{"formula": "HfZr2C3", "sg": "P-3m1", "xc": "DFT (PBE)", "density of states within about 0.2 eV of the Fermi level [states/eV per atom]": 0.147, "Drude plasma energy (mean over directions) [eV]": 3.238, "Drude plasma energy (in the basal plane) [eV]": 3.226, "Drude plasma energy (along c) [eV]": 3.260, "resistivity times mean free path, ρλ (mean over directions) [10⁻¹⁶ Ω m²]": 30.60, "resistivity times mean free path, ρλ (in the basal plane) [10⁻¹⁶ Ω m²]": 31.04}
{"formula": "NiIrCo", "sg": "P3m1", "xc": "DFT (PBE)", "remark": "doubtful", "net moment [μB/atom]": 0.00}